DFT results

Within HSEsol, K3InBr4 [I4/mmm] is found to have a volume of 35.1 Å³/atom.

Sn3SiO8 [P3] was studied in PBEsol, where its volume equals 21.4 Å³/atom.